Simulation summary

Calculations on an O atom (bonded to 3 Ga at 1.83 to 1.99 Å) (the 3rd highest in coupling of 3 such) in am-Ga2O3 (defect-free, quenched sample 2) with LAK on r2SCAN geometries (remark: such values missed their lab check; a learned potential made the glass) yield a quadrupole coupling C_Q of ¹⁷O of -4.43 MHz. Calculations on an O atom (bonded to 1 Ga and 2 Zn; 3.26 Å from the defect) at an O vacancy holding one H (charge -1; as H on metal; the missing O was bonded to 1 Ga and 3 Zn; nearest metals Zn at 1.7 Å, Zn at 1.8 Å, Zn at 2.3 Å, Ga at 2.8 Å and In at 3.5 Å) in a-In–Ga–Zn–O with cation ratio In:Ga:Zn = 1:2:1 with r2SCAN (remark: such values missed their lab check; a learned potential made the glass; metals trap two of the electrons, and in HSE06 such forms are almost never as stable as charge +1) yield a quadrupole coupling C_Q of ¹⁷O of 3.81 MHz and a field-gradient asymmetry η of 0.48. With LAK on r2SCAN geometries, we obtain for an O atom (bonded to 1 In, 2 Ga and 1 Zn; 3.00 Å from the defect) at an O vacancy (charge 0; the missing O was bonded to 3 In and 1 Zn; nearest metals In at 1.8 Å, In at 2.0 Å, Zn at 2.1 Å, In at 2.6 Å and Ga at 3.3 Å) in amorphous In-Ga-Zn oxide (In:Ga:Zn = 2:1:1) (remark: such values missed their lab check; a learned potential made the glass) a quadrupole coupling C_Q of ¹⁷O of 1.79 MHz. With HSE06 on r2SCAN geometries, we obtain for an O atom (bonded to 1 In and 3 Zn at 1.93 to 2.13 Å) in a-In–Ga–Zn–O with cation ratio In:Ga:Zn = 3:1:2 (defect-free, quenched sample 7) (remark: such values missed their lab check; a learned potential made the glass) a quadrupole coupling C_Q of ¹⁷O of 2.03 MHz. Calculations on an O atom (bonded to 2 Ga and 1 Zn; 3.17 Å from the defect) (the lower in coupling of 2 such) at an O vacancy (charge +2; the missing O was bonded to 1 In and 2 Ga; nearest metals In at 2.3 Å, Ga at 2.5 Å, Zn at 2.9 Å, Ga at 3.1 Å and Ga at 3.5 Å) in amorphous InGaZnO4 with a low mass density of 5.53 g cm⁻³ with r2SCAN (remark: such values missed their lab check; a learned potential made the glass) yield a quadrupole coupling C_Q of ¹⁷O of 5.19 MHz and a field-gradient asymmetry η of 0.80. With r2SCAN with semicore states, we obtain for an O atom (bonded to 1 In and 3 Zn at 1.93 to 2.12 Å) in amorphous oxide of In and Zn in the atomic ratio 1:5 (defect-free, quenched sample 2) (remark: such values missed their lab check; a learned potential made the glass) a quadrupole coupling C_Q of ¹⁷O of -1.23 MHz. Calculations on an O atom (bonded to 2 In, 1 Ga and 1 Zn at 1.90 to 2.40 Å) in a-In–Ga–Zn–O with cation ratio In:Ga:Zn = 2:1:2 (defect-free, quenched sample 3) with HSE06 on r2SCAN geometries (remark: such values missed their lab check; a learned potential made the glass) yield a quadrupole coupling C_Q of ¹⁷O of 1.05 MHz. With HSE06 on r2SCAN geometries, we obtain for an O atom (bonded to 4 Zn at 1.89 to 2.40 Å) in a-In–Ga–Zn–O with cation ratio In:Ga:Zn = 1:1:2 (defect-free, quenched sample 2) (remark: such values missed their lab check; a learned potential made the glass) a quadrupole coupling C_Q of ¹⁷O of 1.07 MHz. With r2SCAN, we obtain for an O atom (bonded to 1 In, 1 Ga and 1 Zn; 3.84 Å from the defect) at an O vacancy (charge 0; the missing O was bonded to 1 Ga and 2 Zn; nearest metals Ga at 1.5 Å, Zn at 1.7 Å, Zn at 1.7 Å, Zn at 3.4 Å and Zn at 3.4 Å) in amorphous In-Ga-Zn oxide (In:Ga:Zn = 1:1:4) (remark: such values missed their lab check; a learned potential made the glass) a quadrupole coupling C_Q of ¹⁷O of 5.05 MHz and a field-gradient asymmetry η of 0.41. With HSE06 on r2SCAN geometries, we obtain for an O atom (bonded to 2 In, 1 Ga and 1 Zn; 3.14 Å from the defect) at interstitial H (charge +1; as a hydroxyl; nearest metals Zn at 2.3 Å, Zn at 2.5 Å, In at 2.7 Å, Ga at 2.9 Å and Ga at 3.0 Å) in amorphous In-Ga-Zn oxide (In:Ga:Zn = 2:2:1) (remark: such values missed their lab check; a learned potential made the glass; includes a lasting rearrangement of the glass) a quadrupole coupling C_Q of ¹⁷O of 2.54 MHz. Calculations on an O atom (bonded to 4 In; to 3 In and 1 Zn without the defect; 2.59 Å from the defect) at an O vacancy holding two H (charge 0; as two H on metals; the missing O was bonded to 3 In and 1 Zn; nearest metals In at 2.0 Å, In at 2.5 Å, Zn at 2.5 Å, In at 2.7 Å and In at 2.8 Å) in a-In–Ga–Zn–O with cation ratio In:Ga:Zn = 5:1:3 with HSE06 on r2SCAN geometries (remark: such values missed their lab check; a learned potential made the glass; includes a lasting rearrangement of the glass) yield a quadrupole coupling C_Q of ¹⁷O of 4.13 MHz. Calculations on an O atom (bonded to 2 In and 2 Zn; 3.81 Å from the defect) at an O vacancy (charge +2; the missing O was bonded to 3 In; nearest metals In at 2.1 Å, In at 2.2 Å, In at 2.3 Å, In at 3.2 Å and In at 3.3 Å) in a-In–Ga–Zn–O with cation ratio In:Ga:Zn = 3:1:1 with LAK on r2SCAN geometries (remark: such values missed their lab check; a learned potential made the glass) yield a quadrupole coupling C_Q of ¹⁷O of 2.11 MHz.